Simulation summary

We ran rev-vdW-DF2 on orthorhombic Ni₂OSI₂ (Pmm2, no. 25) (strained +2.4% in shear between [010] and [001]) and found that its average nearest-neighbor distance ⟨dNN⟩ is 2.349 Å, its d_min(S–first shell) is 2.243 Å and its longest S–X distance (X = first-shell neighbor) is 2.352 Å.
We ran rev-vdW-DF2 on monoclinic PbSnS₂ (P2₁/m, no. 11) (remark: doubtful) and found that its average nearest-neighbor distance ⟨dNN⟩ is 2.711 Å.